MgZnSeS (P1) (-1.2% biaxial strain in the (001) plane) was studied in PBEsol, where its strain energy E_s equals 1.727 meV/atom and its mean in-plane stress (negative in compression) equals -1.038 GPa.